Computed values

RPBE//rev-vdW-DF2 predicts that the CH$_{2}$CH$_{2}$I/Mo(110) adsorption system (remark: the same calculation in rev-vdW-DF2 missed its lab check; some starts fell apart, so it may be short-lived) has an E$_{f}$ [CH$_{4}$(g)/HI(g)/H$_{2}$(g) reference] of 1.88 eV.
HISS predicts that a-InGaZnO$_{4}$:Cl_i (site that at charge -1 holds Cl as chloride bridging three Zn cations at 2.30, 2.51 and 2.68 Å, Fermi energy at the conduction band bottom, half of one Cl$_{2}$ molecule as reference) (remark: a learned potential made the glass; not checked against measurements; one site in one model) has an energy of formation for charge state -1 of -0.83 eV.
optB88-vdW//rev-vdW-DF2 gives the Ru(CH$_{3}$NC(CH$_{3}$)NCH$_{2}$) surface species on the (10$\bar{1}$1) facet of Ru (remark: the same calculation in rev-vdW-DF2 missed its lab check) a formation energy ΔE$_{f}$ with respect to solid ruthenium and gaseous CH$_{4}$, NH$_{3}$ and H$_{2}$ of 3.38 eV.
rev-vdW-DF2 gives the RhH(CO)$_{2}$/Rh(111) adsorption system (remark: this method missed its lab check) a formation energy ΔE$_{f}$ with respect to solid rhodium and gaseous CH$_{4}$, H$_{2}$O and H$_{2}$ of 2.15 eV.